First-principles data

LAK on r²SCAN geometries predicts that an O atom (bonded to 1 In and 2 Ga; 2.90 Å from the defect) at an O vacancy holding one H (charge -1; as H on metal; the missing O was bonded to 1 In and 2 Ga; nearest metals Ga at 1.8 Å, In at 2.1 Å, Ga at 2.4 Å, In at 3.0 Å and Ga at 3.6 Å) in amorphous indium gallium oxide with an atomic In:Ga ratio of 1:2 (remark: such values missed their lab check; a learned potential made the glass; it may ionize in a larger cell; metals trap two of the electrons, and in HSE06 such forms are almost never as stable as charge +1) has a ¹⁷O quadrupole coupling C_Q (eQV_zz/h) of 5.11 MHz.

optB86b-vdW on r²SCAN geometries predicts that vacancy-mediated W diffusion in AuAl2 (Fm-3m) (Al-site substitutional–vacancy pair, vacancy also on the Al site) has a μ(W) at the transition state of 0 μ_B.

r2SCAN predicts that Cd on Ta's site in Ta2C (P-3m1) has a magnetic moment on the Cd atom of 0 μ_B, a defect relaxation volume of 3.1 Å^3, a d_min(Cd-C) of 2.48 Å and a d_min(Cd-Ta) of 2.86 Å.

PBEsol gives the band of the N-C stretch of CH3 bonded to N (mixed with the N-C stretch of CH2 bonded to C and N; C-C stretch of CH3 bonded to C; the higher in wavenumber of 2 such; 2 modes per cell) at the reacting site after the step Ge-H* + Hf(NEtMe)4 → Ge-Hf(NEtMe)3* + HNEtMe on H-saturated Ge(100)-2×1 (two H per dimer, one on each Ge) (1.3 nm² supercell) (remark: the product may have lower forms) an average length of the stretching bonds of 1.449 Å.

rev-vdW-DF2 predicts that (CH3)3CNH2 adsorbed at Ru(0001) with 3.1 nm⁻² of pre-adsorbed Me-amd (1.59 nm² cell, Me-amd: N,N'-dimethylacetamidinate) (remark: this method missed its lab check on clean surfaces; the clean surface's cell may differ in width; it binds differently on the clean surface) has a weakening of adsorption relative to the clean surface (positive if weaker) of 1.07 eV.

HSE06 predicts that C_O in HfO2 (Pca21) (on O bonded to 4 Hf at 2.18 Å on average, magnetization 0 μB per cell at charge +2 and 1 μB per cell at charge +1, not the lowest-energy form at charge +1) (remark: it has rearranged away from the named sites; such energies were too low in their lab check) has a vertical transition energy for radiative electron capture, initial charge state +2 of 0.48 eV, a vertical optical ionization energy, electron to the conduction band, initial charge state +1 of 2.76 eV, a vertical transition energy for radiative hole capture, initial charge state +1 of 3.33 eV and a vertical photoionization energy for hole emission from charge state +2 of 5.61 eV.

r2SCAN predicts that an O atom (bonded to 3 In and 1 Zn; 3.57 Å from the defect) at an O vacancy (charge 0; the missing O was bonded to 2 In and 1 Ga; nearest metals Ga at 1.6 Å, In at 1.8 Å, In at 2.5 Å, In at 3.3 Å and In at 3.5 Å) in amorphous In-Ga-Zn-O (In:Ga:Zn = 4:1:1) (remark: such values missed their lab check; a learned potential made the glass) has a ¹⁷O quadrupole coupling C_Q (eQV_zz/h) of 1.07 MHz and a quadrupole asymmetry parameter η of 0.32.

r²SCAN+rVV10//rev-vdW-DF2 gives SiI2 adsorbed on Ru/Si-terminated CsCl-type RuSi(110) precovered with 10.3 Si per nm² (0.97 nm² cell) (remark: the same calculation in rev-vdW-DF2 missed its lab check on clean surfaces) an adsorption energy E_ads (negative = bound) of -3.25 eV.